Simulation summary

According to r²SCAN on r²SCAN+rVV10 geometries, a freestanding (100)-oriented tetragonal Hf₀.₅Zr₀.₅O₂ (P42/nmc) thin film with a thickness of 8 cation layers (indexed using lattice parameters 3.6, 3.6 and 5.2 Å, alternating planes of hafnium and zirconium, uptake of 3 H₂O per 37 Å² cell on each face) (remark: the same calculation in r2SCAN+rVV10 missed its lab check; the bare film is only metastable; it may have no barrier to the lower form; only metastable) has a reaction energy per H₂O taken up by the bare film (negative if exothermic) of -1.458 eV. According to DFT (r2SCAN), an O atom (bonded to 3 In; 3.37 Å from the defect) at interstitial H (charge -1; as a hydroxyl; nearest metals In at 2.4 Å, In at 2.7 Å, In at 2.8 Å, Ga at 2.9 Å and In at 3.4 Å) in amorphous InGaZnO_x (In/Ga/Zn molar ratio 10/1/1) (remark: not checked against measurements; a learned potential made the glass; the structure isn't a minimum in HSE06; it may ionize in a larger cell; metals trap two of the electrons, and in HSE06 such forms are almost never as stable as charge +1; includes a lasting rearrangement of the glass; without the cell's charged background, about 0.2 eV higher per unit of positive charge; with the core hole its sign may differ) has an initial-state contribution to the O 1s binding energy shift from the average over O atoms in the defect-free film of 0.09 eV and a ΔEB(O 1s, initial state) with respect to the same site in the defect-free cell of 0.10 eV. According to BEEF-vdW on rev-vdW-DF2 geometries, an ordered monolayer of the phosphonic acid C6H2F5O3P (R-PO(OH)2 → RPO3H* + ½ H2, R = pentafluorophenyl) on bare (111)-oriented aluminum surface (grafting density 2.9 molecules/nm², 1 per simulation cell) (remark: not checked against measurements) has a φ (uncoated substrate) of 4.26 eV. At the DFT-PBEsol level, a single Co adatom on Mo(110) with Mn in a quarter of its top layer (remark: not checked against measurements; a lower route may have been missed; the added element's arrangement is assumed) shows an Ed (hopping, easiest direction) of 0.631 eV. At the DFT (r2SCAN) level, a free-standing 0.94 nm thick (112) film of Al₃Hf intermetallic [I4/mmm] (TiAl3-type structure, 4 atomic layers, 300 K, conduction along [11-1], from projections on atomic spheres) shows a G_layer/G_total (ballistic, layer 1 from the top, Al/Hf) of 32.7 % and a G_layer/G_total (ballistic, layer 2 from the top, Al/Hf) of 17.3 %. According to rev-vdW-DF2, As adatom on free-standing monolayer 2H-WSe₂ (remark: the same atoms are lower as another defect; not checked against measurements) has a formation energy in the neutral charge state (μ_As from bulk As) of 2.92 eV. According to r²SCAN+rVV10, a vacuum-separated ZrO₂ (-111) slab containing 5 cation layers and constructed from the monoclinic structure (space group P21/c) (double-sided H₂O adsorption, 6 per side per 44 Å² cell) (remark: the same calculation in HSE06 missed its lab check; some molecules are loosely bound and turn easily; sensitive to the arrangement of H; the k-mesh can miss a band edge) has an IP (bulk VBM, average of both sides) of 5.63 eV. At the r²SCAN+rVV10 level, the etch step (*N)2(*NH)SiF + HF(g) + NH3(g) → (*N)(*NH)SiF2 + *NH + NH3(g) (HF breaking the Si-N back bond (to *N), with NH3 as the proton's relay) on β-Si3N4(0001) with 6.0 F and 6.0 NH per nm² (1.50 nm² cell) (remark: the product has a lower form) shows a change in outward dipole moment per cell after the reaction step and removal of any gaseous product, relative to the surface before the step of 0.02 e Å.